Simulation summary

r²SCAN predicts that LaTlSe2 (space group P63/mmc) has a lowest optical phonon frequency at Γ (imaginary shown as negative) of 32.16 cm^-1, a κ_l,avg (300 K) of 1.150 W/mK, a κ_L (⊥ c, 300 K) of 1.355 W/mK, a c-axis κ_lat at room temperature of 0.740 W/mK and an average κ_L at room temperature (isotopically pure) of 1.158 W/mK.